Calculated properties

[r2SCAN + spin-orbit coupling] half-Heusler YNiBi (space group F-43m), electrons (remark: The undoped crystal's own electrons and holes change the coefficient by 10 μV/K or more up to 10¹⁸ per cm³ at 300 K, up to 10²⁰ at 600 K and up to 10²⁰ at 900 K, and the second set's often at heavier doping and lower temperature too. Those values, of which some even have their sign reversed, hang on the gap, and on giving electrons and holes the same relaxation time. HSE06 gives these bands a gap of 0.17 eV): (PF/τ)_max (300 K) = 23 ×10¹⁰ W/(m K² s), (PF/τ)_max (600 K) = 56 ×10¹⁰ W/(m K² s), (PF/τ)_max (900 K) = 94 ×10¹⁰ W/(m K² s)
[HSE06 + spin-orbit coupling] Ag2BeSnSe4 (space group I-42m), p-type transport: (PF/τ)_max (300 K) = 14 ×10¹⁰ W/(m K² s), (PF/τ)_max (600 K) = 38 ×10¹⁰ W/(m K² s), (PF/τ)_max (900 K) = 56 ×10¹⁰ W/(m K² s)
[r2SCAN + spin-orbit coupling] KC3O4N3 (space group C2/m), holes (remark: The undoped crystal's own electrons and holes change the coefficient by 10 μV/K or more up to 10¹⁸ per cm³ at 900 K, and the second set's often at heavier doping and lower temperature too. Those values hang on the gap, and on giving electrons and holes the same relaxation time. r2SCAN usually makes a gap too narrow. HSE06 gives these bands a gap of 1.61 eV): (PF/τ)_max (300 K) = 4.6 ×10¹⁰ W/(m K² s), (PF/τ)_max (600 K) = 11 ×10¹⁰ W/(m K² s), (PF/τ)_max (900 K) = 15 ×10¹⁰ W/(m K² s)
[HSE06 + spin-orbit coupling] AgHg2BSe4 (space group I-4), electron carriers: (PF/τ)_max (300 K) = 1.1 ×10¹⁰ W/(m K² s), (PF/τ)_max (600 K) = 3.0 ×10¹⁰ W/(m K² s), (PF/τ)_max (900 K) = 8.3 ×10¹⁰ W/(m K² s)
[r2SCAN + spin-orbit coupling] Rb3Sb2Br9 (space group P-3m1), holes: (PF/τ)_max (300 K) = 7.0 ×10¹⁰ W/(m K² s), (PF/τ)_max (600 K) = 14 ×10¹⁰ W/(m K² s), (PF/τ)_max (900 K) = 19 ×10¹⁰ W/(m K² s)
[r2SCAN + spin-orbit coupling] LaY15O24 (space group C2), holes (remark: The holes are so heavy that they may hop rather than move in bands, which the calculation assumes): (PF/τ)_max (300 K) = 8.0 ×10¹⁰ W/(m K² s), (PF/τ)_max (600 K) = 11 ×10¹⁰ W/(m K² s), (PF/τ)_max (900 K) = 12 ×10¹⁰ W/(m K² s)
[r2SCAN + spin-orbit coupling] Sr2Sb (space group I4/mmm), p-type transport (remark: The undoped crystal's own electrons and holes change the coefficient by 10 μV/K or more up to 10²⁰ per cm³ at 300 K, up to 10²¹ at 600 K and up to 10²¹ at 900 K, and the second set's often at heavier doping and lower temperature too. Those values, of which some even have their sign reversed, hang on the overlap, and on giving electrons and holes the same relaxation time. r2SCAN can close a real gap. HSE06 gives these bands no gap): (PF/τ)_max (300 K) = 2.7 ×10¹⁰ W/(m K² s), (PF/τ)_max (600 K) = 1.2 ×10¹⁰ W/(m K² s), (PF/τ)_max (900 K) = 0.45 ×10¹⁰ W/(m K² s)
[HSE06 + spin-orbit coupling] BaCu2SnSeS3 (space group P1), p-type transport: (PF/τ)_max (300 K) = 10 ×10¹⁰ W/(m K² s), (PF/τ)_max (600 K) = 27 ×10¹⁰ W/(m K² s), (PF/τ)_max (900 K) = 40 ×10¹⁰ W/(m K² s)
[r2SCAN + spin-orbit coupling] KHgAs (space group P63/mmc), electron carriers (remark: The undoped crystal's own electrons and holes change the coefficient by 10 μV/K or more up to 10¹⁹ per cm³ at 300 K, up to 10¹⁹ at 600 K and up to 10²⁰ at 900 K, and the second set's often at heavier doping and lower temperature too. Those values hang on the gap, and on giving electrons and holes the same relaxation time. r2SCAN usually makes a gap too narrow. HSE06 gives these bands a gap of 0.18 eV): maximum S²σ/τ at 300 K for abs(S) ≥ 100 μV/K = 5.1 ×10¹⁰ W/(m K² s), maximum S²σ/τ at 600 K for abs(S) ≥ 100 μV/K = 15 ×10¹⁰ W/(m K² s), maximum S²σ/τ at 900 K for abs(S) ≥ 100 μV/K = 20 ×10¹⁰ W/(m K² s)
[HSE06 + spin-orbit coupling] HfP2S6 (space group Fdd2), p-type transport: (PF/τ)_max (300 K) = 13 ×10¹⁰ W/(m K² s), (PF/τ)_max (600 K) = 18 ×10¹⁰ W/(m K² s), (PF/τ)_max (900 K) = 19 ×10¹⁰ W/(m K² s)
[r2SCAN + spin-orbit coupling] hexagonal delafossite copper scandium oxide, p-type transport: (PF/τ)_max (300 K) = 49 ×10¹⁰ W/(m K² s), (PF/τ)_max (600 K) = 69 ×10¹⁰ W/(m K² s), (PF/τ)_max (900 K) = 77 ×10¹⁰ W/(m K² s)
[r2SCAN + spin-orbit coupling] LaZnSbO (space group P4/nmm), electron carriers (remark: The undoped crystal's own electrons and holes change the coefficient by 10 μV/K or more up to 10¹⁹ per cm³ at 300 K, up to 10¹⁹ at 600 K and up to 10²⁰ at 900 K, and the second set's often at heavier doping and lower temperature too. Those values hang on the gap, and on giving electrons and holes the same relaxation time. r2SCAN can close a real gap. HSE06 gives these bands a gap of 0.36 eV): (PF/τ)_max (300 K) = 3.9 ×10¹⁰ W/(m K² s), (PF/τ)_max (600 K) = 7.8 ×10¹⁰ W/(m K² s), (PF/τ)_max (900 K) = 10 ×10¹⁰ W/(m K² s)
[HSE06 + spin-orbit coupling] Bi2Se3 (space group C2/m), electrons: (PF/τ)_max (300 K) = 3.8 ×10¹⁰ W/(m K² s), (PF/τ)_max (600 K) = 11 ×10¹⁰ W/(m K² s), (PF/τ)_max (900 K) = 18 ×10¹⁰ W/(m K² s)
[r2SCAN + spin-orbit coupling] NaCl-type sodium hydride, p-type transport: (PF/τ)_max (300 K) = 55 ×10¹⁰ W/(m K² s), (PF/τ)_max (600 K) = 110 ×10¹⁰ W/(m K² s), (PF/τ)_max (900 K) = 130 ×10¹⁰ W/(m K² s)
[HSE06 + spin-orbit coupling] GaMoO4F (space group P4/nmm), p-type transport: (PF/τ)_max (300 K) = 7.4 ×10¹⁰ W/(m K² s), (PF/τ)_max (600 K) = 22 ×10¹⁰ W/(m K² s), (PF/τ)_max (900 K) = 30 ×10¹⁰ W/(m K² s)
[HSE06 + spin-orbit coupling] Ca3SnH2 (space group Cmcm), holes: maximum S²σ/τ at 300 K for abs(S) ≥ 100 μV/K = 5.0 ×10¹⁰ W/(m K² s)